First-principles data

Compound	Case	Method	Energy relative to the unstrained cell [meV/atom]	Mean in-plane stress, positive in tension [GPa]
epsilon-TiO	(101̄0) biaxial strain, ε = -2.4%	PET-MAD-S 1.6 (machine-learned potential)	18.00	-11.96